According to HSE06 on r2SCAN geometries, interstitial Zn at the 90° Shockley partial in Si (Fd-3m) (Burgers vector 1/6⟨112⟩, line along ⟨110⟩, glide plane (111), core structure: glide set, with the double-period reconstruction, one defect per 15.4 Å of line) (remark: the same calculation in r2SCAN missed its lab check) has a defect–dislocation binding energy at E_F = E_V + 0.09 eV, positive for attraction of 0.63 eV and a defect–dislocation binding energy at E_F = E_V + 0.97 eV, positive for attraction of 1.29 eV. According to r²SCAN, tin on the silicon sublattice at the Si core of a basal 90° Shockley partial in silicon carbide (#186) (4H polytype, Burgers vector 1/3⟨1-100⟩, line along ⟨11-20⟩, glide plane (0001), core structure: glide set, with the double-period reconstruction, one defect per 12.3 Å of line) (remark: this method missed its lab check in Si) has a defect–dislocation interaction energy at defect charge q = 0, with attraction counted as positive of 0.95 eV.